Calculated properties

crystal	space group	functional	volume [Å³ per atom]
ordered Ba₀.₂₅Sr₀.₇₅InP	I4mm, no. 107	PBEsol	28.7